AlAsBiGa [P3m1] by r²SCAN → formation energy per atom -0.22 eV atom⁻¹
O12PbSe4Sn [P-1] by r²SCAN → formation energy per atom -0.99 eV atom⁻¹